DFT results

α-cristobalite SiO2(101) with 4.9 single silanols per nm², band of the skeletal bend at N bonded to two C and Hf (mixed with the Hf-N stretch of N bonded to two C and Hf; bend of OH bonded to Hf and Zr; one mode per cell) at the reacting site after the step Zr-O-H* + Hf(NMe2)4 → Zr-O-Hf(NMe2)3* + HNMe2 (earlier: ZrCl4 binds at O-H and loses Cl as HCl, then H2O replaces the grafted group's Cl with OH, releasing HCl (three times)), 1.6 nm² cell
functional: r2SCAN+rVV10
remark: not checked against measurements; the product may have lower forms
integrated IR absorption intensity per cell, polarised along the surface normal: 7.5 km/mol